Simulation summary

1. CuCo3 (C2/m, #12): DFT (PBEsol) (remark: doubtful: it includes the strain energy of another functional's geometry) formation energy per atom 0.13 eV per atom
2. Hf4CN3 (Pm-3m, #221), +1% equibiaxial strain in (001), other strain components zero: DFT (r2SCAN) mean nearest-neighbour distance 2.271 Å, d_min(N–first shell) 2.271 Å, distance from N to its farthest first-shell neighbor 2.294 Å
3. Cd2Au (I4/mcm): MACE-MPA-0 (machine-learned potential) volume per atom 21.7 Å³/atom
4. AlGa2N3 (P3m1, #156), (0001) in-plane biaxial strain of -1%: DFT (PBEsol) me* 0.23 m_0
5. TiWRh2 (P4/mmm): DFT-LDA density of electronic states g(E) within roughly 0.2 eV on either side of the Fermi level 0.890 states/eV per atom, ⟨vF⟩ 3.897 10⁵ m/s
6. ordered PbZr0.5Ti0.5O3 (Pmm2, #25): DFT-LDA (remark: without LO-TO splitting) ω_max(Γ) 741 1/cm
7. Mo2W5N7 (P-6m2, #187): DFT-LDA density of electronic states g(E) within roughly 0.4 eV on either side of the Fermi level 0.517 states/eV per atom
8. Zn3SeTe2 (I-4m2), +2.4% uniaxial strain along [001], other dimensions held: DFT (PBEsol) (remark: without LO-TO splitting) ω_max(Γ) 202 1/cm
9. ScMgSe2I (I-4m2, #119), at 1.5 GPa: DFT-LDA (remark: without LO-TO splitting) ω_max(Γ) 325 1/cm
10. ordered In0.5Al0.5As0.5Sb0.5 (R3m, #160): SevenNet-l3i5 (machine-learned potential) (remark: without LO-TO splitting) ω_max(Γ) 276 1/cm
11. Cd2Ba3Sb4 (C2/m, #12), uniaxial ε_[010] = +2%, ε⊥ = 0: DFT (PBE) mean nearest-neighbour distance 3.160 Å, d_min(Ba–first shell) 3.484 Å, distance from Ba to its farthest first-shell neighbor 3.852 Å
12. ordered P2Se0.5S2.5 (Cm, #8): PBE+D3(BJ) (remark: without LO-TO splitting) ω_max(Γ) 443 1/cm
13. InCuLa2 (P4/mmm, #123): DFT (PBE) formation energy per atom -0.32 eV per atom
14. PtPd4Fe5 (P4/mmm, #123): DFT (PBEsol) magnetic moment per atom 1.63 μB per atom
15. Bi4Sb2Te9, 2D sheet: DFT (PBE) me* 0.09 m_0
16. InBNP (Pmm2): hybrid DFT (HSE06) theoretical band gap 0.00 eV